Calculated properties

Formula; System; Functional; Remark; Electric quadrupole coupling constant C_Q of the O-17 nucleus [MHz]
a-InGaZnO4 obtained at a quenching rate of 270 K ps⁻¹; "O atom (bonded to 3 In and 1 Zn; 2.51 Å from the defect) at an O vacancy (charge +2; the missing O was bonded to 1 In, 1 Ga and 1 Zn; nearest metals Ga at 1.7 Å, Zn at 2.4 Å, In at 2.9 Å, Zn at 3.1 Å and In at 3.6 Å)"; LAK on r2SCAN geometries; "such values missed their lab check; a learned potential made the glass; the structure isn't a minimum in HSE06; the sign means little, as η is near 1"; 2.24